{"compound": "NiCu3", "space_group": "Cmmm", "method": "DFT-r2SCAN", "3d-projected electron count per Ni site in the occupied bands": 9.0, "centre of gravity of the occupied Ni 3d states with respect to the Fermi energy [eV]": -1.42, "3d-projected electron count per Cu site in the occupied bands": 9.8, "centre of gravity of the occupied Cu 3d states with respect to the Fermi energy [eV]": -2.98}
{"compound": "hexagonal Sc₅Bi₃S", "space_group": "P6₃/mcm", "method": "DFT-r2SCAN", "3p-projected electron count per S site in the occupied bands": 4.8, "centre of gravity of the occupied S 3p states with respect to the Fermi energy [eV]": -5.21}
{"compound": "orthorhombic Ra₂LuMoO₆", "space_group": "Immm", "method": "r2SCAN+U", "5d-projected electron count per Lu site in the occupied bands": 1.4, "occupied Lu 5d band center relative to the valence band maximum [eV]": -4.28, "4f-projected electron count per Lu site in the occupied bands": 14, "occupied Lu 4f band center relative to the valence band maximum [eV]": -3.40, "4d-projected electron count per Mo site in the occupied bands": 3.5, "occupied Mo 4d band center relative to the valence band maximum [eV]": -4.87}
{"compound": "orthorhombic Zr₆CoNi", "space_group": "Amm2", "method": "DFT-r2SCAN", "4d-projected electron count per Zr site in the occupied bands": 3.1, "centre of gravity of the occupied Zr 4d states with respect to the Fermi energy [eV]": -1.60, "3d-projected electron count per Co site in the occupied bands": 7.9, "centre of gravity of the occupied Co 3d states with respect to the Fermi energy [eV]": -1.95, "3d-projected electron count per Ni site in the occupied bands": 8.8, "centre of gravity of the occupied Ni 3d states with respect to the Fermi energy [eV]": -2.55}